r²SCAN+SOC predicts that FrRb2I2Br (space group Cm) (remark: doubtful: it includes the strain energy of another functional's geometry) has an energy of mixing from FrRb2Br3 and FrRb2I3 in the P-3m1 structure of 7.754 meV/atom.
r2SCAN gives TaNiSi (space group F-43m, No. 216) (+2% biaxial strain in the (001) plane, other dimensions held) (remark: doubtful) a resistivity at 300 K of 74.8 μΩ cm.